DFT results

Calculations on an O atom (bonded to 1 In and 3 Zn; 3.12 Å from the defect) at an O vacancy holding two H (charge +2; as one H on metal and a hydroxyl; the missing O was bonded to 3 Zn; nearest metals Zn at 1.8 Å, Zn at 2.2 Å, Zn at 2.5 Å, Zn at 3.2 Å and In at 3.7 Å) in a-InGaZnO4 model prepared by cooling at 270 K/ps with LAK on r²SCAN geometries (remark: such values missed their lab check; a learned potential made the glass) yield a quadrupole coupling C_Q of ¹⁷O of 0.31 MHz.